First-principles data

| compound | space group | case | method | remark | result |
|---|---|---|---|---|---|
| Mg4Co | I4/m | neutral Co vacancy, 60-atom cell, Co-rich | PBEsol | doubtful: the cells may be in different spin or electronic states, so their differences needn't come from the stated change | defect formation energy 0.27 eV |
| monoclinic La2AlSi (100) surface | No. 11 | film 11.7 angstroms in thickness | OFR2 | - | electronic density of states near the Fermi level (within about 0.2 eV) 1.242 states/eV per atom |
| rhombohedral Ca2LaBiO6 (11-20) surface | No. 148 | film 6.0 angstroms in thickness | HSE06 | - | theoretical bandgap energy 2.96 eV |
| orthorhombic Hf5C4N (010) surface | No. 71 | film 6.9 angstroms in thickness | r²SCAN+SOC | doubtful: it includes the strain energy of another functional's geometry | surface formation energy 1.87 J m⁻² |
| hexagonal ScNi7 | No. 187 | zinc incorporated on the nickel sublattice (ZnNi) (site 3 of 3), substituted fraction x = 1/21 | HSE06 | doubtful: the run may have ended in a false, metastable or unconverged electronic or spin state | electronic density of states near the Fermi level (within about 0.4 eV) 0.271 states/eV per atom; spin polarization near the Fermi level -20.13 %; M_tot per cell 11.05 Bohr magnetons; largest on-site spin moment 1.038 Bohr magnetons |
| tetragonal TiAl3 | No. 139 | cadmium incorporated on the titanium sublattice (CdTi) (site 2 of 2), 25% Cd doping | r2SCAN | - | lattice parameter along the a axis 3.942 Å; c-axis length 33.16 Å; average distance from the dopant site to its 12 nearest neighbors 2.898 Å; relative change in mean atomic volume 3.242 % |
| tetragonal Mg5LaAg4 (101) surface | No. 123 | film 9.7 angstroms in thickness | LDA | doubtful: it includes the strain energy of another functional's geometry | surface formation energy 1.14 J m⁻² |
| orthorhombic Cu2HgGeTe4 | No. 42 | - | PBEsol | - | mean atomic volume 28.0 Å³ per atom |
| hexagonal InGaO3 | No. 194 | nickel incorporated on the gallium sublattice (NiGa), substituted fraction x = 1/8 | LDA | doubtful: it includes the strain energy of another functional's geometry | substitution energy 3.83 eV |
| MnNiSe4 | C2/m | - | GAM | - | electronic density of states near the Fermi level (within about 0.4 eV) 0.508 states/eV per atom; spin polarization near the Fermi level 4.97 %; largest on-site spin moment 3.333 Bohr magnetons |
| orthorhombic CaPtAs | No. 26 | scandium incorporated on the calcium sublattice (ScCa) (next to 4 As and 6 Pt), substituted fraction x = 1/8 | r2SCAN | - | substitution energy 0.19 eV |
| rhombohedral Pt2PdSi4 | No. 166 | silver incorporated on the platinum sublattice (AgPt), substituted fraction x = 1/8 | r2SCAN | - | substitution energy 2.91 eV |
| monoclinic NpSeO5 | No. 11 | two-dimensional (2D) nanosheet, thickness of 2 layers | rVV10 | doubtful: the cells may be in different spin or electronic states, so their differences needn't come from the stated change | ⟨dNN⟩ 1.760 Å; vertical distance between the top and bottom atoms 8.717 Å |
| Ti5Si3N | P63/mcm | neutral N-on-Si antisite, 36-atom cell | r2SCAN | - | mean radial displacement of the defect's first coordination shell (positive outward) -0.033 Å; largest displacement magnitude among host-lattice atoms 0.267 Å |
| orthorhombic HfP2S6 | No. 43 | - | r²SCAN-L | - | theoretical largest Eg near the Fermi energy 2.533 eV; theoretical highest occupied to lowest unoccupied eigenvalue gap 2.533 eV |
| monoclinic ordered CdSnP0.5Sb1.5 | No. 5 | neutral phosphorus monovacancy (VP), 32 atoms/cell | HSE06 | - | theoretical highest occupied to lowest unoccupied eigenvalue gap 0.000 eV |
| trigonal HgZn2S2Se (11-20) surface | No. 156 | film 7.9 angstroms in thickness | PBEsol | - | surface formation energy 0.33 J m⁻² |
| rhombohedral CoPtF6 | No. 148 | - | B3PW91 | - | theoretical largest Eg near the Fermi energy 3.396 eV; theoretical highest occupied to lowest unoccupied eigenvalue gap 3.396 eV; largest on-site spin moment 2.757 Bohr magnetons |
| monoclinic Ba3In2Ge4 (110) surface | No. 12 | film 8.4 angstroms in thickness | r²SCAN+SOC | doubtful: the gap is so narrow that the bands may be crossed or inverted | theoretical minimum vertical band gap 0.233 eV |
| orthorhombic UNi2As2 | No. 67 | - | PBEsol | - | electronic density of states near the Fermi level (within about 0.4 eV) 1.486 states/eV per atom; spin polarization near the Fermi level 66.78 %; largest on-site spin moment 1.986 Bohr magnetons |
| cubic MgAgP | No. 216 | - | HSE06 | - | formation energy -0.40 eV/atom |
| tetragonal In3S4 | No. 141 | vanadium incorporated on the indium sublattice (6-fold site), substituted fraction x = 1/12 | mBEEF | doubtful: it includes the strain energy of another functional's geometry | substitution energy -1.98 eV |
| Mn3Si4 | I4/mmm | Zn substituting for Si (next to 8 Mn and 6 Si), 1 in 20 | PBEsol | - | substitution energy 1.25 eV |
| orthorhombic TiBi2 | No. 70 | - | PBEsol | - | Debye temperature from elastic wave velocities 228.4 K |